First-principles data

Calculations on Ta3Te4 (P63/m) with vdW-DF3-opt2 yield a density of states within about 0.4 eV of the Fermi energy of 0.419 states/eV per atom.

Calculations on AuRbKBr3Cl (No. 6) with N12 yield a density of states within about 0.4 eV of the Fermi energy of 0.330 states/eV per atom and a formation energy referenced to the Amm2 phases of Rb2AuBr3Cl and K2AuBr3Cl of 0.093 meV atom⁻¹.

With AM05, we obtain for Al2LaCaSi2 (No. 12) a density of states within about 0.4 eV of the Fermi energy of 0.449 states/eV per atom.

With r2SCAN+rVV10, we obtain for Ga2CuRh4Cr (No. 123) (pressure: 10 GPa) a density of states within about 0.4 eV of the Fermi energy of 0.448 states/eV per atom and a maximum local spin moment of 2.568 μ_B.

Calculations on In2La (No. 74) with HSE06 (remark: doubtful: the average over energy may be far from the value at the Fermi level itself, and can even change the other way) yield a density of states within about 0.4 eV of the Fermi energy of 0.551 states/eV per atom.

With vdW-DF3-opt1, we obtain for CuRh2W (No. 69) a density of states within about 0.4 eV of the Fermi energy of 0.504 states/eV per atom.

With PBEsol, we obtain for Al9Y2La (No. 166) a density of states within about 0.4 eV of the Fermi energy of 0.501 states/eV per atom, a Voigt–Reuss–Hill shear modulus of 44.41 GPa, a Young's modulus E in the Hill approximation of 112.5 GPa, an elastic stiffness c11 of 141.0 GPa, an elastic stiffness c12 of 46.04 GPa and an elastic stiffness c13 of 49.71 GPa.

With vdW-DF3-opt1, we obtain for Rh2Zr2ZnMg (No. 74) a density of states within about 0.4 eV of the Fermi energy of 0.617 states/eV per atom and a formation energy referenced to the P4/nmm phases of MgZrRh and ZnZrRh of 1.115 meV atom⁻¹.

Calculations on HgTe (mercury(II) telluride) (No. 21) with mBEEF yield a density of states within about 0.4 eV of the Fermi energy of 0.083 states/eV per atom.

With MS0, we obtain for GaAlCu4S6 (No. 8) a density of states within about 0.4 eV of the Fermi energy of 0.518 states/eV per atom.

Calculations on RhCoNb10 (No. 12) with PBEsol yield a density of states within about 0.4 eV of the Fermi energy of 0.915 states/eV per atom, a Voigt–Reuss–Hill shear modulus of 61.37 GPa, a Young's modulus E in the Hill approximation of 166.9 GPa, a max. Γ phonon freq. (computed cell) of 254.0 cm-1, an isotropic Poisson ratio (VRH) of 0.360 and a longitudinal wave speed cL in a polycrystal of 5.533 km s⁻¹.

With PBEsol, we obtain for Lu8Si5C (No. 82) a density of states within about 0.4 eV of the Fermi energy of 0.384 states/eV per atom.

With revTPSS, we obtain for Pb3Sn (No. 115) a density of states within about 0.4 eV of the Fermi energy of 0.255 states/eV per atom and an enthalpy of mixing ΔH_mix with respect to pure Fd-3m tin and Fd-3m lead of 24.25 meV atom⁻¹.

With HSEsol, we obtain for CrNb5 (No. 65) a density of states within about 0.4 eV of the Fermi energy of 0.929 states/eV per atom and a max. Γ phonon freq. (computed cell) of 264.7 cm-1.

Calculations on Zn5Sr (No. 191) with r2SCAN+SOC yield a density of states within about 0.4 eV of the Fermi energy of 0.358 states/eV per atom.

With SG4, we obtain for SnCu3 (No. 71) a density of states within about 0.4 eV of the Fermi energy of 0.252 states/eV per atom.

With PBEsol, we obtain for RuIr5Mn2V4 (No. 139) a density of states within about 0.4 eV of the Fermi energy of 1.252 states/eV per atom, a spin polarization P close to the Fermi level of -19.39 %, a max. Γ phonon freq. (computed cell) of 250.8 cm-1 and a maximum local spin moment of 3.427 μ_B.

Calculations on Ni10PtFe (No. 12) with LDA yield a density of states within about 0.4 eV of the Fermi energy of 1.349 states/eV per atom, a spin polarization P close to the Fermi level of -54.39 % and a maximum local spin moment of 2.915 μ_B.

With HSE06, we obtain for Ga3RuLi2 (No. 166) a density of states within about 0.4 eV of the Fermi energy of 0.263 states/eV per atom.

Calculations on MoTiW2S8 (No. 25) with HSE03 yield a density of states within about 0.4 eV of the Fermi energy of 0.198 states/eV per atom.

With HSE06, we obtain for BaCaIn2N2 (Imma) a density of states within about 0.4 eV of the Fermi energy of 0.143 states/eV per atom.

With BLYP, we obtain for In6CdZn2Y3 (No. 12) ([010] axis strained uniaxially by +2%) a density of states within about 0.4 eV of the Fermi energy of 0.406 states/eV per atom.

With BEEF-vdW, we obtain for AuNa2Ag (I-4m2) a density of states within about 0.4 eV of the Fermi energy of 0.289 states/eV per atom.

With PBEsol, we obtain for CaAg2Se4 (I41/a) (remark: doubtful: the average over energy may be far from the value at the Fermi level itself, and can even change the other way) a density of states within about 0.4 eV of the Fermi energy of 0.309 states/eV per atom.